Calculations on ZrNb3C4 [Pm-3m] with PBEsol (remark: doubtful) yield an energy of mixing ΔE_mix (reference states: ZrC and NbC, both in space group Fm-3m) of -2.391 meV/atom.